We ran r2SCAN+rVV10//rev-vdW-DF2 on the reaction Ni(PF3)4(g) + 2 SiH2Cl2(g) → NiSi2(s) + 4 PF3(g) + 4 HCl(g) (remark: this method missed its lab check, putting depositions too far uphill) and found that its reaction free energy ΔG(T = 300 °C, p_i = 1 bar for each gas) is 0.11 eV and its reaction free energy ΔG(T = 400 °C, p_i = 1 bar for each gas) is -0.59 eV.